Computed values

AlCa$_3$Na$_3$As$_4$ in #186 | HSE06 | computed maximum bandgap in the neighbourhood of the Fermi energy 1.603 eV | computed electronic gap between occupied and empty levels 1.603 eV
GaSe in #187, chromium incorporated on the gallium sublattice (Cr$_{\mathrm{Ga}}$) (site 1 of 2), 1 in 16 | vdW-DF (remark: doubtful: the moment doesn't fit the electron count, so bands are partly filled on this k-mesh) | total magnetization of the cell 3.111 Bohr magnetons | largest on-site spin moment 3.147 Bohr magnetons
Mg2ScSn3 in Cmmm, (010) surface, 14.3 Å film | r2SCAN+D3(BJ)-ATM | surface formation energy 0.59 J m-2
MgCd2Te3 in Cc | PBE0 | computed maximum bandgap in the neighbourhood of the Fermi energy 2.777 eV | computed electronic gap between occupied and empty levels 2.777 eV
NiPtCoSi3 in R3m | HSE06 | computed energy gap 0.00 eV
Ag$_2$SrSi$_2$ in #139, neutral strontium-site vacancy (V$_{\mathrm{Sr}}$), 25-atom cell, from the pure elements | rSCAN (remark: doubtful: it includes the strain energy of another functional's geometry) | E$_f$ 4.00 eV
Fe4CoPt3 in C2/m, Ag substituting for Pt (next to 4 Co and 8 Fe), 1 in 12 | optB86b-vdW (remark: doubtful: it includes the strain energy of another functional's geometry) | ΔE$_{sub}$ 1.51 eV
Al$_7$Cu in #8, indium incorporated on the aluminum sublattice (In$_{\mathrm{Al}}$) (next to 8 Al and 4 Cu), 1 in 42 | r2SCAN | DOS within ~0.4 eV of E$_F$ 0.336 states/eV per atom
AlCuSTe in #9 | PET-OMat-S (machine-learned potential) | atomic volume 22.9 Å^3/atom
Nb$_2$TiGe$_6$ in #21, (0 0 1) facet, 6.8 Å film | HISS | workfunction 4.31 eV
SnHfS$_4$ in #12, neutral sulfur self-interstitial (S$_{\mathrm{i}}$), 36-atom cell | DD-r2SCANH+SOC | computed maximum bandgap in the neighbourhood of the Fermi energy 1.651 eV | computed electronic gap between occupied and empty levels 1.651 eV
GaPtSi in #129 | PBEsol | atomic volume 16.6 Å^3/atom
SnCuPt$_4$ in #12, (1 0 0) facet, 6.6 Å film | PBEsol | surface formation energy 1.59 J m-2
HgLi$_2$SiSe$_4$ in #121 | LDA | CBM effective mass 0.16 m_e
TaSn2SSe5 in Cm, sheet, 2 layers | r2SCAN+D3(BJ) | DOS within ~0.2 eV of E$_F$ 0.180 states/eV per atom
LaIrAl3 in I4mm, (100) surface, 10.7 Å film | vdW-DF-C09 (remark: doubtful: it includes the strain energy of another functional's geometry) | surface formation energy 1.70 J m-2